DFT results

- interstitial H near the interface of Al2O3 on Ge(001), 0.9 Å into the amorphous Al2O3 from interface 1, the upper (001) face of Ge against Al2O3, bonded to 1 O at charge +1, bonded to 1 O at charge -1: TASK (remark: one site in one model; one charge is only metastable; includes a wider rearrangement of the stack; the H stays a proton, with its electrons on the stack's own atoms; the same calculation in HSE06 missed its lab check) defect level (0/-1) above E_V of germanium -0.09 eV
- a Ge dangling bond (backed by two Ge and one O) with added SH near the interface of HfO2 on Ge(001), 0.3 Å into the Ge from interface 2, the lower (001) face of Ge against HfO2: HISS (remark: one site in one model; one charge is only metastable; a lower structure may be missing; a nearby site is lower; a lower state of another sort isn't counted; the same calculation in HSE06 missed its lab check) defect level (+1/0) above E_V of germanium -0.44 eV